At the DFT-r2SCAN level, CeAu4Zn2 (I4/mmm) shows a formation enthalpy of -0.54 eV atom⁻¹.
At the r2SCAN+D4 level, LiZrSb (P4/nmm) shows a formation enthalpy of -0.75 eV atom⁻¹.
At the r2SCAN+rVV10 level, La4Te3S (R-3m) shows a formation enthalpy of -1.98 eV atom⁻¹.
At the DFT-r2SCAN level, LuMoSi (Pnma) shows a formation enthalpy of -0.61 eV atom⁻¹.
At the DFT-r2SCAN level, LaAuAl (Pnma) shows a formation enthalpy of -0.80 eV atom⁻¹.
According to r2SCAN+rVV10, Sc3As2S (C2/m) has a formation enthalpy of -1.82 eV atom⁻¹.
At the DFT-r2SCAN level, CaRu2As2 (I4/mmm) shows a formation enthalpy of -0.74 eV atom⁻¹.
At the r2SCANh level, InCl2 (Pnna) shows a formation enthalpy of -1.24 eV atom⁻¹. Experimentally, InCl2 (orthorhombic) has a formation enthalpy of -362.8 kJ/mol (298 K).
At the DFT-r2SCAN level, Zr2Mo2C3 (C2/m) shows a formation enthalpy of -0.62 eV atom⁻¹.
At the optB86b-vdW level, NOF (P21/m) shows a formation enthalpy of -0.56 eV atom⁻¹.
At the DFT-r2SCAN level, Ce3SbSe2 (P-3m1) shows a formation enthalpy of -1.90 eV atom⁻¹.
At the DFT-r2SCAN level, antifluorite Rh2As shows a formation enthalpy of -0.53 eV atom⁻¹.
According to DFT-HSE06, Ca2MoO4 (Pbam) has a formation enthalpy of -2.58 eV atom⁻¹.
According to r2SCAN+rVV10, Mg2AsN3 (Cmc21) has a formation enthalpy of -0.71 eV atom⁻¹.
According to DFT-r2SCAN, Na4Hf5O12 (P-3m1) has a formation enthalpy of -3.17 eV atom⁻¹.
At the DFT-r2SCAN level, Sr5Nb4O15 (P-3c1) shows a formation enthalpy of -3.21 eV atom⁻¹.
According to DFT-PBEsol, PdPt4 (Immm) has a formation enthalpy of -0.02 eV atom⁻¹.
According to DFT-r2SCAN, Os3Ge7 (Im-3m) has a formation enthalpy of 0.01 eV atom⁻¹.
At the DFT-r2SCAN level, Cu2CdGeTe3Se (Cm) shows a formation enthalpy of -0.27 eV atom⁻¹.
According to DFT-r2SCAN, Ca4ZnO5 (I4) has a formation enthalpy of -2.85 eV atom⁻¹.
At the DFT-r2SCAN level, Tm2In3 (P4/m) shows a formation enthalpy of -0.53 eV atom⁻¹.
According to r2SCAN+rVV10, InAlTe3 (Cc) has a formation enthalpy of -0.47 eV atom⁻¹.
According to rev-vdW-DF2, Ca2Cu2Ga (Immm) has a formation enthalpy of -0.33 eV atom⁻¹.
According to DFT-r2SCAN, MnAu5 (Pmmn) has a formation enthalpy of -0.15 eV atom⁻¹.
At the DFT-r2SCAN level, ScHf6N (C2/c) shows a formation enthalpy of -0.52 eV atom⁻¹.
At the DFT-r2SCAN level, NiAs-type PtBi shows a formation enthalpy of -0.28 eV atom⁻¹.
At the r2SCAN+U+rVV10 level, ZnFe2Cl8 (C2/m) shows a formation enthalpy of -1.09 eV atom⁻¹.
At the DFT-r2SCAN level, Li6Hg3Tl (P21/m) shows a formation enthalpy of -0.33 eV atom⁻¹.
At the DFT-r2SCAN level, KBa2Bi3O9 (P-3m1) shows a formation enthalpy of -1.77 eV atom⁻¹.
At the r2SCAN+rVV10 level, Rb2As3 (Fmmm) shows a formation enthalpy of -0.54 eV atom⁻¹.
According to DFT-r2SCAN, KV3O7 (C2/m) has a formation enthalpy of -2.60 eV atom⁻¹.
According to DFT-r2SCAN, GaAl7O12 (R-3) has a formation enthalpy of -3.15 eV atom⁻¹.